First-principles data

r²SCAN predicts that hexagonal Ru in P63/mmc (in shear on (10-10) along [-12-10], other stresses relaxed) (remark: past the first instability in r2SCAN) has a length of the most stretched Ru–Ru bond at 14% shear strain of 2.922 Å, a length of the most stretched Ru–Ru bond at 17.5% shear strain of 2.994 Å, a length of the most stretched Ru–Ru bond at 19.2% shear strain of 3.032 Å and a length of the most stretched Ru–Ru bond at 21% shear strain of 3.072 Å.